Simulation summary

Calculations on Sr2FeSeO6 in Fm-3m with DFT-PBE yield a density of electronic states g(E) within roughly 0.2 eV on either side of the Fermi level of 0.092 states/eV per atom, a spin polarization near the Fermi level of 47.29 % and a largest atomic spin magnetic moment of 3.481 μB.
With HSEsol, we obtain for Mn$_{2}$NH in R$\bar{3}$m (cell parameters taken from Mn$_{2}$NF) a largest atomic spin magnetic moment of 4.049 μB.
With DFT-PBEsol, we obtain for TaNbO$_{5}$ in P2$_{1}$/m (pressure: 4 GPa) a d$_{max}$ from Nb to its first coordination shell of 2.179 angstrom and a relative volume change of -1.970 %.
With DFT-PBE, we obtain for Ba$_{2}$ZrSnO$_{6}$ in P4/mmm (pressure: 3 GPa) a cell parameter a of 5.900 angstrom, a c of 4.202 angstrom, a ρ$_{calc}$ of 6.591 g/cc, a mean nearest-neighbour (NN) spacing of 2.259 angstrom, a shortest center-to-vertex distance in the Sn coordination polyhedron of 2.079 angstrom and a d$_{max}$ from Sn to its first coordination shell of 2.101 angstrom.